First-principles data

Task: estimate the LAK on r²SCAN geometries result for diamond (Fd-3m) with N on 3.12% of the C sites (5.5×10²¹ cm⁻³) (periodic array of neutral dopants, at the undoped r2SCAN lattice, site symmetry 3m, no spin-orbit coupling) (remark: not checked against measurements).
Answer: calculated mean energy of the majority-spin N p level in the gap (above the valence band edge) 2.47 eV, calculated bottom of the majority-spin N p level in the gap (above the valence band edge) 2.17 eV, calculated top of the majority-spin N p level in the gap (above the valence band edge) 2.79 eV, filling of the majority-spin N p level in the gap 100 % and share on N of the majority-spin N p level in the gap 28 %